Computed values

## Co2 S1 Se1 in P-6m2
r2SCAN results
density of states N(E) averaged over approximately EF ± 0.4 eV: 0.699 states/eV per atom